bare (110) face of tungsten, tris(cyclopentadienyl)lanthanum adsorbed on a full inhibitor layer of (dimethylamino)trimethylsilane (bound by SiMe3(NMe2) → SiC5H14N* + ½ H2; 2.0 per nm²), less one molecule per cell,, 1.48 nm² cell by optB88-vdW//r2SCAN+rVV10 (remark: not checked against measurements) → molecular ΔE$_{ads}$ (negative for binding) -2.23 eV
bare a-HfO$_{2}$, tricarbonyl(trimethylenemethane)ruthenium adsorbed on a full inhibitor layer of (dimethylamino)trimethylsilane (bound by SiMe3(NMe2) → SiC3H9* + C2H6N*; 0.8 per nm²), 1.19 nm² cell by rev-vdW-DF2//r2SCAN+rVV10 (remark: not checked against measurements; one patch of a glass that a learned potential made) → molecular ΔE$_{ads}$ (negative for binding) -0.85 eV
amorphous SiO2 with 4.1 OH per nm², tris(tert-butoxy)(hydroxy)silane adsorbed on a full inhibitor layer of (dimethylamino)trimethylsilane (bound by SiMe3(NMe2) + H* → SiC3H9* + C2H7N; 2.8 per nm²), less one molecule per cell,, 1.45 nm² cell by rev-vdW-DF2//r2SCAN+rVV10 (remark: not checked against measurements; one patch of a glass that a learned potential made; the slab has a lower form) → molecular ΔE$_{ads}$ (negative for binding) -0.87 eV
bare (10$\bar{1}$0) face of ruthenium, tetrakis(dimethylamido)hafnium adsorbed on a full inhibitor layer of (dimethylamino)trimethylsilane (bound by SiMe3(NMe2) → SiC5H14N* + ½ H2; 2.2 per nm²), 0.92 nm² cell by optB88-vdW//r2SCAN+rVV10 (remark: not checked against measurements; crowded by its periodic images; its electronic state is in doubt; r2SCAN+rVV10's magnetism here may be an artefact; the inhibitors move aside, over an unknown barrier) → molecular ΔE$_{ads}$ (negative for binding) -1.40 eV
pristine (100) surface of TiN, tris(methylcyclopentadienyl)yttrium adsorbed on a full inhibitor layer of butanethiol (bound by BuSH → C4H9S* + ½ H2; 5.6 per nm²), less one molecule per cell,, 1.78 nm² cell by optB88-vdW//r2SCAN+rVV10 (remark: not checked against measurements; its electronic state is in doubt; the reference layer relaxed to a lower form) → molecular ΔE$_{ads}$ (negative for binding) -0.90 eV
bare Cu(111), bis(cyclopentadienyl)nickel adsorbed on a full inhibitor layer of aniline (bound by aniline → C6H6N* + ½ H2; 5.4 per nm²), 1.48 nm² cell by optB88-vdW//r2SCAN+rVV10 (remark: not checked against measurements) → molecular ΔE$_{ads}$ (negative for binding) -0.54 eV